DFT results

(110) Zr₂AuAg surface [P4mm], film 7.4 angstroms in thickness / optB88-vdW / work function 4.36 eV
(010) ordered K₀.₄Li₀.₆Br surface [C2/m], film 8.4 angstroms in thickness / r²SCAN / ionization potential 6.53 eV
Ti₈FeCo₃In₄ [P1] / PBEsol / volume 16.3 Å³ per atom
(110) low-cristobalite aluminum orthophosphate surface, film 10.2 angstroms in thickness / HSE06@PBE / calculated band gap 7.16 eV [expt.: bulk AlPO4 (phase not stated): optical gap = 8.1 eV]
(112̄0) Sc₄InC₂S surface [P6̄m2], film 8.4 angstroms in thickness / HISS / work function 3.34 eV
Sc2CoAs [Amm2], Zn substituting for As, 1 in 6 / r2SCAN+rVV10 / substitution energy 2.60 eV
HfPt2NiSi4 [Pm], Ag substituting for Pt (9-fold site), 1 in 8 / r2SCAN+SOC / density of states within about 0.4 eV of the Fermi level 0.344 states/eV per atom
MgCd₂Sc₃Ta₃ [Fmm2] / PET-OMat-S (machine-learned potential) / formation energy 0.04 eV per atom
Ni₃Sn₄ [R3̄m], neutral Ni vacancy (V_Ni) (next to 2 Ni and 6 Sn), 28-atom simulation cell / r²SCAN / mean outward shift of the defect site's first shell of neighbours -0.006 Å / largest shift of a host atom 0.042 Å
Ti₃Ru₂Au [P4/mmm] / PET-OMat-S (machine-learned potential) / elastic constant C44 69.39 GPa / Poisson's ratio (Hill average) 0.328 / longitudinal speed of sound in a polycrystal 5.223 km/s / transverse speed of sound in a polycrystal 2.643 km/s / elastic Debye temperature 353.3 K
Sr₂Rh₄Sn₃Bi [P4̄m2], neutral Sr vacancy (V_Sr), 30-atom simulation cell / HSEsol / density of states within about 0.4 eV of the Fermi level 0.420 states/eV per atom
MgAg₂SiS₄ [I4̄2m] / r2SCAN+D4 / mean electron effective mass 0.25 electron masses